Computed values

We ran r2SCAN meta-GGA on the $\mathrm{Va_{Mg}}^{0}$ defect (site 1 of 2) in Mg2 Se3 Te1 Zn2 (space group Cm) (32-atom host supercell, chemical potentials taken from the elemental phases) and found that its formation enthalpy is 4.83 eV. We ran DFT (PBEsol) on the (100) surface of ScNbPt2Sn2 (space group Pmn21) (4.4 Å film) and found that its ionization energy is 4.27 eV. When the (110) surface of WPt5Zn4 (space group P4/mmm) (3.9 Å film) is calculated with PET-OMat-S (machine-learned potential), the surface energy per unit area is 1.67 J/m^2. When the $\mathrm{Sn_{Al}}$ defect (site 1 of 3) in Al4 La2 Mg1 Zn3 (space group C222) (1-in-12 replacement) is calculated with r²SCAN+SOC (remark: doubtful: it includes the strain energy of another functional's geometry), the energy of substitution is 0.09 eV. We ran rev-vdW-DF2 on C2 F6 Si1 Ti6 (space group P$\bar{3}$1m) and found that its formation energy per atom is -2.05 eV/atom. We ran r²SCAN+rVV10 on Co2 Cr1 Ti1 (space group P4/mmm) (remark: doubtful) and found that its density of states within about 0.4 eV of the Fermi energy is 0.416 states/eV per atom, its spin polarisation in the vicinity of the Fermi level is 65.50 % and its maximum local spin moment is 2.427 μ_B. We ran r2SCAN meta-GGA on F3 H1 Zr4 (space group I$\bar{4}$2m) and found that its volumetric mass density is 5.699 g cm⁻³, its mean nearest-neighbour distance is 2.044 Å, its a-axis length is 4.982 Å, its unit cell dimension c is 9.929 Å, its average distance between H and its 4 nearest neighbours is 1.949 Å and its average distance between F and its 4 nearest neighbours is 2.234 Å. When a neutral O interstitial in V5B2Ge (space group I4/mcm) (32-atom cell) is calculated with r²SCAN+rVV10, the density of states within about 0.4 eV of the Fermi energy is 0.420 states/eV per atom. We ran r2SCAN meta-GGA on the $\mathrm{Mn_{Nb}}^{0}$ defect (next to 12 Mn, 3 Nb and 1 W) in Mn8 Nb3 W1 (space group P3m1) (36-atom host supercell, chemical potentials taken from the elemental phases) (remark: doubtful) and found that its formation enthalpy is -2.77 eV. We ran DFT (PBEsol) on the (100) surface of Cs2RbMnO4 (space group Imm2) (9.4 Å film) and found that its CBM depth below vacuum is 1.94 eV. When the $\mathrm{Ti_{Co}}$ defect in Heusler Co$_2$MnGa (1-in-16 replacement) is calculated with r2SCAN meta-GGA, the a-axis length is 5.725 Å, the ⟨d⟩ from the doped site to its 8 NNs is 2.579 Å and the change in cell volume per atom is 2.522 %. We ran HSE06 hybrid DFT on Ba8 Hg3 O12 Zn1 (space group P1) and found that its ΔE$_{mix}$ vs. C2/c Ba$_2$ZnO$_3$ and C2/c Ba$_2$HgO$_3$ is 5.818 meV atom⁻¹. We ran HSE06 hybrid DFT on the (100) surface of I1 Mg1 Sb1 Se2 (space group C2/m) (film 19.8 angstroms in thickness) and found that its computed direct band gap is 1.594 eV. We ran r2SCAN meta-GGA on Ba3Sr3ZrO8 (space group C2/m) and found that its elastic Debye temperature θ$_D$ is 376.2 K. When the $\mathrm{Cu_{Pt}}$ defect (site 2 of 4) in Pt9 Sn1 Zr2 (space group P4/mmm) (1-in-18 replacement) is calculated with PET-OMat-S (machine-learned potential), the energy of substitution is 1.09 eV. When the $\mathrm{Pb_{Al}}$ defect (next to 6 Al and 8 Ru) in Al4 Cu1 Ru3 (space group Pmmm) (1-in-16 replacement) is calculated with r2SCAN meta-GGA, the energy of substitution is 3.38 eV.